2H-MoSe2 (P63/mmc) with Re on 3.12% of the Mo sites (5.0×10²⁰ cm⁻³), bulk layered crystal, periodic array of neutral dopants, at the undoped r2SCAN+rVV10 lattice, no spin-orbit coupling by r2SCAN on r2SCAN+rVV10 geometries (remark: not checked against measurements) => valence-band shift ΔEv relative to the undoped crystal, aligned at the host cores -0.028 eV, retained spectral weight at the valence band maximum (VBM) 99 %, Re contribution to the valence band maximum 1.6 %, valence band edge spin splitting (minority minus majority) 0.008 eV, ΔEC on doping (host-core aligned) -0.049 eV, unfolded weight at the conduction band edge Ec 77 %
clean tungsten (110) surface, reaction MoCl5 → MoCl4* + Cl* at a full inhibitor layer of thiophene (bound by thiophene → C4H4S*; 2.7 per nm²), 1.48 nm² cell by r2SCAN+rVV10 (remark: not checked against measurements; from a constrained structure, not a true saddle) => transition-state energy relative to the separated reactants -1.21 eV, ΔETS, inhibited minus uninhibited surface, each at its best site 5.55 eV
zinc blende boron nitride, defect pair of a vacancy on the B sublattice and a vacancy on the N sublattice (V_B–V_N), in its lowest form at each charge by DD-r2SCAN (remark: not checked against measurements) => relaxation volume in charge state 0 3.8 Å3, rate of change of formation energy with (001) in-plane biaxial tensile strain at charge 0 -151 meV/%, rate of change of the formation energy with uniaxial-stress tensile strain along [110], q = 0, lowest value over orientations -137 meV/%, strain derivative of the defect formation energy for uniaxial stress along [110] (tensile strain positive), charge state 0, maximum over defect orientations -16 meV/%
gaseous MoOBr4, 10 Pa in 100 Pa of N2 by unimolecular rate theory on r2SCAN-D4//PBE0-D3(BJ) (remark: the same calculation in ωB97M-V missed its lab check on main-group rates) => log10 of the upper limit to the total single-step unimolecular decomposition rate in s⁻¹ at 100 °C -5.6, log10 of the upper limit to the total single-step unimolecular decomposition rate in s⁻¹ at 200 °C -1.7, log10 of the upper limit to the total single-step unimolecular decomposition rate in s⁻¹ at 300 °C 0.7, log10 of the upper limit to the total single-step unimolecular decomposition rate in s⁻¹ at 400 °C 2.3, T(k_tot,upper = 0.01 s⁻¹) for one-step unimolecular decomposition 190 °C
aqueous cleavage of the Si-F bond of SiF3-F by HO2⁻ (keeping its O-O bond), 3 further explicit waters, etchant at 1 mol/L, an alternative to the lowest path found, associative path by DLPNO-CCSD(T)/CBS//B3LYP-D4 plus ωB97M-V/SMD solvation (remark: this method missed its lab check; rough, as a constrained structure stands in for a saddle) => effective activation Gibbs energy at 25 °C (maximum rise above the lowest preceding minimum, reactants included) 79.9 kJ mol⁻¹
diffusion of a vacancy on the Al sublattice along the Σ3 [11̄0] symmetric tilt GB with a (112) boundary plane in CsCl-type IrAl by PBEsol (remark: not checked against measurements) => migration barrier Em, [11̄0] direction 2.03 eV, migration barrier Em, [111̄] direction 2.70 eV, minimum migration barrier over directions, relative to the bulk value -0.42 eV, migration barrier in the easiest direction minus the bulk's, plus the segregation energy -0.07 eV
β-trisilicon tetranitride (space group #176), Si-site Ti (Ti_Si), charge -1, spin 1/2, about Cs symmetry, nucleus: Si with 4 N at 1.68 to 1.76 Å, 3.0 Å from the atom with the most spin, mean of 2 alike by HSE06 (remark: the isotropic part lacks core polarization) => eigenvalue of A(²⁹Si) closest to zero -15.3 MHz, intermediate-magnitude principal value of the ²⁹Si hyperfine tensor -16.4 MHz, ²⁹Si HF tensor principal value Aii (largest in magnitude) -17.3 MHz
silanol-terminated SiO₂(101) in the α-cristobalite structure, αOH = 4.9 OH/nm² (single silanols only), reaction Hf-O-H* + HfCl4 → Hf-O-HfCl3* + HCl (next cycle's ligand exchange; following O-H* + HfCl4 → O-HfCl3* + HCl and then O-HfCl3* + H2O → O-HfCl2(OH)* + HCl and then O-HfCl2(OH)* + H2O → O-HfCl(OH)2* + HCl and then O-HfCl(OH)2* + H2O → O-Hf(OH)3* + HCl; the grafted Hf is bonded to one O and one OH of the surface), 1.63 nm² cell by transition-state theory on HSE06-D3(BJ)//r2SCAN+rVV10 (remark: r2SCAN+rVV10 missed its lab check on barriers; a lower path may exist) => log₁₀ of the first-order rate constant for reaction from the adsorbed state, in s⁻¹, at 100 °C -3.2, log₁₀ of the first-order rate constant for reaction from the adsorbed state, in s⁻¹, at 200 °C 0.2, log₁₀ of the first-order rate constant for reaction from the adsorbed state, in s⁻¹, at 300 °C 2.5, log₁₀ of the first-order rate constant for reaction from the adsorbed state, in s⁻¹, at 400 °C 4.1